Task: estimate the ωB97M-V/SMD//B3LYP-D4 with no outer waters result for [Pt(C2O4)2]²⁻ in aqueous solution (square planar, singlet, ligand bound by 4 carboxyl O; ligand, in any protonation state: oxalate).
Answer: net atomic charge of platinum from intrinsic atomic orbitals 0.88 e and mean intrinsic atomic orbital charge per oxalate ligand -1.44 e